DFT (r2SCAN) predicts that Zn4AuSc (P6/mmm) has an unscreened free-electron (Drude) plasma energy of 4.98 eV, a minimum unscreened plasma energy over polarizations of 4.61 eV, a lowest volume plasmon energy E_p of 11.86 eV, a localised surface plasmon Q factor (−ε_1/ε_2) for 633 nm light of 0.43, an α_s (opaque sample) of 35 % and a visible light transmission (VLT) through a 10 nm film of 29 %. DFT (r2SCAN) predicts that AgPdTi (I4mm) has an unscreened free-electron (Drude) plasma energy of 3.67 eV, a minimum unscreened plasma energy over polarizations of 3.26 eV, a lowest volume plasmon energy E_p of 10.72 eV, an interband absorption edge of 0.31 eV, an α_s (opaque sample) of 49 % and a visible light transmission (VLT) through a 10 nm film of 27 %. DFT (r2SCAN) predicts that Ga3Pd4MgLa2 (P-4m2) has an unscreened free-electron (Drude) plasma energy of 4.40 eV, a minimum unscreened plasma energy over polarizations of 3.64 eV, a lowest volume plasmon energy E_p of 11.30 eV, a localised surface plasmon Q factor (−ε_1/ε_2) for 633 nm light of 0.79, an α_s (opaque sample) of 35 % and a visible light transmission (VLT) through a 10 nm film of 39 %. DFT (r2SCAN) predicts that AlAu6Ca12 (Im-3) has an unscreened free-electron (Drude) plasma energy of 2.24 eV, a lowest volume plasmon energy E_p of 9.28 eV, a localised surface plasmon Q factor (−ε_1/ε_2) for 633 nm light of 0.67, an α_s (opaque sample) of 37 %, a visible light transmission (VLT) through a 10 nm film of 44 % and an average interband ε₂ between 800 and 2500 nm of 37. DFT (r2SCAN) predicts that Ca3Pd2Zn9 (Immm) has an unscreened free-electron (Drude) plasma energy of 4.80 eV, a minimum unscreened plasma energy over polarizations of 4.02 eV, a lowest volume plasmon energy E_p of 11.92 eV, a localised surface plasmon Q factor (−ε_1/ε_2) for 633 nm light of 1.1, an α_s (opaque sample) of 26 % and a visible light transmission (VLT) through a 10 nm film of 32 %. DFT (r2SCAN) gives Zn7AuY2 (P-4m2) an unscreened free-electron (Drude) plasma energy of 5.96 eV, a minimum unscreened plasma energy over polarizations of 5.31 eV, a lowest volume plasmon energy E_p of 12.75 eV, a localised surface plasmon Q factor (−ε_1/ε_2) for 633 nm light of 1.3, an α_s (opaque sample) of 29 % and a visible light transmission (VLT) through a 10 nm film of 47 %. DFT (r2SCAN) predicts that AlAu2Mg (Fm-3m) has an unscreened free-electron (Drude) plasma energy of 8.62 eV, a lowest volume plasmon energy E_p of 15.44 eV, a localised surface plasmon Q factor (−ε_1/ε_2) for 633 nm light of 0.82, an α_s (opaque sample) of 19 %, a visible light transmission (VLT) through a 10 nm film of 15 % and an average interband ε₂ between 800 and 2500 nm of 24. DFT (r2SCAN) predicts that HfYSi (P4/nmm) has an unscreened free-electron (Drude) plasma energy of 2.93 eV, a minimum unscreened plasma energy over polarizations of 1.82 eV, a lowest volume plasmon energy E_p of 15.39 eV, an α_s (opaque sample) of 51 %, a visible light transmission (VLT) through a 10 nm film of 27 % and a width of the hyperbolic region of 0.00 eV. DFT (r2SCAN) gives AlNb14Ta (P4/mmm) an unscreened free-electron (Drude) plasma energy of 5.70 eV, a lowest volume plasmon energy E_p of 20.98 eV, a localised surface plasmon Q factor (−ε_1/ε_2) for 633 nm light of 0.59, an α_s (opaque sample) of 31 %, a visible light transmission (VLT) through a 10 nm film of 25 % and a width of the hyperbolic region of 0.00 eV. DFT (r2SCAN) gives PdMoNb2 (P4/mmm) an unscreened free-electron (Drude) plasma energy of 5.42 eV, a minimum unscreened plasma energy over polarizations of 5.08 eV, a lowest volume plasmon energy E_p of 11.41 eV, an α_s (opaque sample) of 37 %, a visible light transmission (VLT) through a 10 nm film of 12 % and a width of the hyperbolic region of 0.00 eV. DFT (r2SCAN) predicts that Pd9Nb2Sc (I4/mmm) has an unscreened free-electron (Drude) plasma energy of 3.62 eV, a minimum unscreened plasma energy over polarizations of 2.87 eV, a lowest volume plasmon energy E_p of 9.55 eV, an α_s (opaque sample) of 43 %, a visible light transmission (VLT) through a 10 nm film of 13 % and a width of the hyperbolic region of 0.00 eV. DFT (r2SCAN) gives Al2Pt4Nb3 (C2/m) an unscreened free-electron (Drude) plasma energy of 4.27 eV, a minimum unscreened plasma energy over polarizations of 2.69 eV, a localised surface plasmon Q factor (−ε_1/ε_2) for 633 nm light of 0.08, an α_s (opaque sample) of 39 %, a visible light transmission (VLT) through a 10 nm film of 16 % and an average interband ε₂ between 800 and 2500 nm of 41. DFT (r2SCAN) predicts that La2Zn5In (Cmcm) has an unscreened free-electron (Drude) plasma energy of 2.65 eV, a minimum unscreened plasma energy over polarizations of 2.29 eV, a lowest volume plasmon energy E_p of 12.12 eV, a localised surface plasmon Q factor (−ε_1/ε_2) for 633 nm light of 0.11, an α_s (opaque sample) of 40 % and a visible light transmission (VLT) through a 10 nm film of 22 %. DFT (r2SCAN) gives PtNiFeTi (Pmmm) an unscreened free-electron (Drude) plasma energy of 3.78 eV, a lowest volume plasmon energy E_p of 11.93 eV, an α_s (opaque sample) of 39 %, a visible light transmission (VLT) through a 10 nm film of 10 %, a width of the hyperbolic region of 0.00 eV and an average interband ε₂ between 800 and 2500 nm of 27. DFT (r2SCAN) gives TlLa2Ge2 (P4/mbm) an unscreened free-electron (Drude) plasma energy of 3.37 eV, a minimum unscreened plasma energy over polarizations of 2.71 eV, a lowest volume plasmon energy E_p of 12.39 eV, an α_s (opaque sample) of 45 %, a visible light transmission (VLT) through a 10 nm film of 23 % and a width of the hyperbolic region of 0.06 eV. DFT (r2SCAN) gives AlMg2Ge (P21/m) an unscreened free-electron (Drude) plasma energy of 4.69 eV, a minimum unscreened plasma energy over polarizations of 3.49 eV, a lowest volume plasmon energy E_p of 14.26 eV, an α_s (opaque sample) of 36 %, a visible light transmission (VLT) through a 10 nm film of 9 % and a width of the hyperbolic region of 0.00 eV. DFT (r2SCAN) gives LaTa2Al4 (I4/mmm) an unscreened free-electron (Drude) plasma energy of 3.58 eV, a minimum unscreened plasma energy over polarizations of 3.19 eV, a lowest volume plasmon energy E_p of 15.60 eV, an α_s (opaque sample) of 45 %, a visible light transmission (VLT) through a 10 nm film of 21 % and a width of the hyperbolic region of 0.00 eV. DFT (r2SCAN) predicts that Ag3PtSc4 (P4/mmm) has an unscreened free-electron (Drude) plasma energy of 5.24 eV, a minimum unscreened plasma energy over polarizations of 5.04 eV, a lowest volume plasmon energy E_p of 11.34 eV, a localised surface plasmon Q factor (−ε_1/ε_2) for 633 nm light of 0.50, an α_s (opaque sample) of 40 % and a visible light transmission (VLT) through a 10 nm film of 54 %. DFT (r2SCAN) predicts that AgPtSr2 (P21/m) has an unscreened free-electron (Drude) plasma energy of 3.62 eV, a minimum unscreened plasma energy over polarizations of 2.97 eV, a lowest volume plasmon energy E_p of 6.60 eV, a localised surface plasmon Q factor (−ε_1/ε_2) for 633 nm light of 0.12, an α_s (opaque sample) of 51 % and a visible light transmission (VLT) through a 10 nm film of 40 %. DFT (r2SCAN) gives ScTiSi (P-62m) an unscreened free-electron (Drude) plasma energy of 1.96 eV, a lowest volume plasmon energy E_p of 16.46 eV, an α_s (opaque sample) of 48 %, a visible light transmission (VLT) through a 10 nm film of 27 %, a width of the hyperbolic region of 0.00 eV and an average interband ε₂ between 800 and 2500 nm of 31. DFT (r2SCAN) predicts that Zn2Rh2La (I4/mmm) has an unscreened free-electron (Drude) plasma energy of 4.14 eV, a minimum unscreened plasma energy over polarizations of 3.66 eV, a lowest volume plasmon energy E_p of 10.92 eV, a localised surface plasmon Q factor (−ε_1/ε_2) for 633 nm light of 0.06, an α_s (opaque sample) of 43 % and a visible light transmission (VLT) through a 10 nm film of 23 %. DFT (r2SCAN) gives Ca4In3Ge (P4/mmm) an unscreened free-electron (Drude) plasma energy of 5.67 eV, a minimum unscreened plasma energy over polarizations of 5.57 eV, a lowest volume plasmon energy E_p of 11.74 eV, a localised surface plasmon Q factor (−ε_1/ε_2) for 633 nm light of 1.0, an α_s (opaque sample) of 31 % and a visible light transmission (VLT) through a 10 nm film of 42 %. DFT (r2SCAN) predicts that Zn2Cu (Cmcm) has an unscreened free-electron (Drude) plasma energy of 9.15 eV, a minimum unscreened plasma energy over polarizations of 8.86 eV, a lowest volume plasmon energy E_p of 12.29 eV, a localised surface plasmon Q factor (−ε_1/ε_2) for 633 nm light of 0.93, an α_s (opaque sample) of 22 % and a visible light transmission (VLT) through a 10 nm film of 28 %. DFT (r2SCAN) gives LaCoBN (P4/nmm) an unscreened free-electron (Drude) plasma energy of 2.65 eV, a minimum unscreened plasma energy over polarizations of 2.56 eV, a lowest volume plasmon energy E_p of 12.63 eV, an α_s (opaque sample) of 55 %, a visible light transmission (VLT) through a 10 nm film of 30 % and a width of the hyperbolic region of 0.00 eV.